Calculated properties

rhombohedral GaInSe2 (space group R3m) by rVV10 -> bulk modulus B 29 GPa
rhombohedral Zn4Mg3Te7 (space group R3m) by DFT-PBEsol -> theoretical band-gap energy 1.32 eV
orthorhombic SnGe5C2 (space group Cmm2) by OFR2 -> electronic DOS in a window of about ±0.2 eV centered on the Fermi energy 0.141 states/eV per atom
BaIrO2 (space group Cmcm) by DFT-PBEsol -> heat of formation -1.62 eV/atom
tetragonal CoZn2MnSe4 (space group P-42m), ε_[001] = +1.5%, uniaxial by DFT-r2SCAN -> cell volume per atom 23.4 Å³ per atom
hexagonal Ga2Cu2ZrY (space group P-6m2) by PET-MAD-S 1.6 (machine-learned potential) -> cell volume per atom 17.8 Å³ per atom
orthorhombic Al4P2AsSb (space group Pmm2), under 0.5 GPa by DFT-HSE06 -> theoretical E_g^dir 1.318 eV
rhombohedral CdMgS2 (space group R3m) by PBEsol+D3(BJ) -> theoretical band-gap energy 2.04 eV
rhombohedral ZnRh2Ba2 (space group R-3m) by DFT-PBEsol -> lowest optical phonon frequency at Γ (imaginary shown as negative) 28.49 cm⁻¹
orthorhombic InSc2Ag (space group Pmmm) by MS-B86bl -> electronic DOS in a window of about ±0.2 eV centered on the Fermi energy 0.683 states/eV per atom, mean Fermi velocity ⟨v_F⟩ 3.388 10⁵ m/s
rhombohedral AuPd3Ca2 (space group R-3m) by DFT-PBEsol -> lowest optical phonon frequency at Γ (imaginary shown as negative) 57.18 cm⁻¹
Kr (space group P63/mmc), at 2 GPa by vdW-DF3-opt1 (remark: without LO-TO splitting) -> highest phonon wavenumber at q = 0 (without LO–TO splitting) 98 cm⁻¹
GdTeSe2O (space group P4/nmm) by DFT-HSE06 -> theoretical band-gap energy 0.00 eV
orthorhombic AlMoSi (space group Fdd2) by DFT-r2SCAN -> ρ 5.894 g/cm^3, ⟨d_NN⟩ 2.567 Å, unit cell dimension a 4.744 Å, lattice parameter b 8.730 Å, lattice constant c 8.218 Å, ⟨d⟩ from the Mo site to its 10 NNs 2.678 Å
tetragonal Ta2LuGe2 (space group I4/mmm) by DFT-HSE06 -> electronic DOS in a window of about ±0.2 eV centered on the Fermi energy 0.227 states/eV per atom
monoclinic AuKRbAs (space group P2_1/m) by DFT-PBEsol -> average electron effective mass 0.28 m_0
tetragonal Zn2Pt3V (space group P4/mmm) by HSEsol (remark: without LO-TO splitting) -> highest phonon wavenumber at q = 0 (without LO–TO splitting) 292 cm⁻¹
Ga3SbNAs3 (space group Amm2) by DFT-PBEsol -> cell volume per atom 20.9 Å³ per atom
trigonal Ga2V3HfC2 (space group P3m1), lattice parameters set to HfV3Al2C2 values by r2SCAN+SOC -> electronic DOS in a window of about ±0.2 eV centered on the Fermi energy 0.473 states/eV per atom
paraelectric barium aluminum oxide by DD-PBE0 -> theoretical E_g^dir 7.435 eV [experiment: BaAl2O4 (P63): band gap = 5.8 eV (approximate)]
Na2Sc2S3Te (space group C2) by DFT-PBEsol (remark: doubtful) -> harmonic mean of the directional hole effective masses 1.584 m_0
orthorhombic CdBe4SSe4 (space group Imm2) by DFT-r2SCAN (remark: without LO-TO splitting) -> highest phonon wavenumber at q = 0 (without LO–TO splitting) 556 cm⁻¹
trigonal SnHf2SSe5 (space group P3m1), ε_[11-20] = +1.6%, uniaxial by HSE06+D3(BJ) -> cell volume per atom 23.9 Å³ per atom
orthorhombic PbCd3Te4 (space group Pmm2) by DFT-r2SCAN (remark: doubtful) -> average electron effective mass 0.32 m_0